DFT results

At the r2SCAN on a learned potential's paths level, Al diffusion via vacancies in low-temperature Mn₄Al₁₁ (path: the easiest) shows a migration energy ΔE_m of 0.58 eV.

According to DFT-HSE06, K interstitial migration in zinc blende ZnS (+1 charge state) (remark: The lowest form's or the saddle's largest moves, in the smaller cell and then in HSE06, add up to over 0.8 Å, so HSE06's value is less sure; this method missed its lab check) has an E_m (3D) of 0.26 eV.

According to DFT-HSE06, Na interstitial migration in hexagonal BN (+1 charge state) (remark: this method missed its lab check) has a migration barrier in the (0 0 1) plane of 0.37 eV.

At the DFT-r2SCAN level, Al interstitial migration in anatase TiO₂ (+3 charge state) shows an E_m (3D) of 1.09 eV.

At the r2SCAN on a learned potential's paths level, Zn diffusion via vacancies in defect spinel Zn₂Ti₃O₈ (ion charge: 2, path: the easiest) shows a migration energy ΔE_m of 0.54 eV.

At the RPA+ on HSE06's orbitals level, B migration by the interstitial mechanism in GeO2 (α-quartz, charge +1) (remark: this method missed its lab check) shows an E_m (3D) of 2.96 eV.

At the DFT-r2SCAN level, diffusion of the Se_As-V_As complex in zinc blende BAs (neutral) (remark: In r2SCAN the search met a form with two or more host atoms on other elements' sites, 4.9 eV under the path's top; The r2SCAN search in 64 sites also met a path whose top is at only about 6.1 eV; The program warned of unstable_filling at the lowest form or on the highest hop, so an electronic state may not be the lowest; At the highest saddle the closed shell isn't the lowest electronic state) shows an E_m (3D) of 6.68 eV.

According to DFT-HSE06, C interstitial migration in bixbyite In₂O₃ (+4 charge state) has an E_m (3D) of 1.80 eV.

At the r2SCAN on a learned potential's paths level, N diffusion via vacancies in ε-Ti₂N (space group P4₂/mnm, No. 136) (path: the easiest) shows a migration energy ΔE_m of 3.19 eV.

According to r2SCAN on a learned potential's paths, H interstitial migration in monoclinic Pr(HF)(BF₄)₂F (space group P2₁/m, No. 11) (ion charge: 1, path: the easiest) has a migration energy ΔE_m of 0.20 eV.

At the DFT-r2SCAN level, Au interstitial migration in zinc blende ZnSe (+1 charge state) shows an E_m (3D) of 0.36 eV.

According to DFT-r2SCAN, Si interstitial migration in polar orthorhombic HfO₂ (+4 charge state) (remark: this method missed its lab check) has a ΔE_m ([0 0 1] direction) of 1.78 eV.

At the RPA+ on r2SCAN's orbitals level, Ta interstitial migration in diamond-cubic Si (+1 charge state, unpaired electrons: 2) (remark: r2SCAN's gap at that k-point is only 0.45 eV in one structure, and the RPA is unsure at small gaps) shows an E_m (3D) of 2.40 eV.

At the DFT-HSE06 level, F interstitial migration in rhombohedral LaAlO₃ (-1 charge state) (remark: this method missed its lab check) shows an E_m (3D) of 0.73 eV.

At the DFT-HSE06 level, diffusion of the In_Be-V_Be complex in wurtzite BeO (-1 charge state) shows a migration barrier in the (0 0 1) plane of 2.12 eV.

At the DFT-r2SCAN level, Cr interstitial migration in zinc blende CdTe (+1 charge state, unpaired electrons: 5) (remark: The lowest form's or the saddle's largest moves, in the smaller cell and then in HSE06, add up to over 0.8 Å, so HSE06's value is less sure; this method missed its lab check) shows an E_m (3D) of 0.25 eV.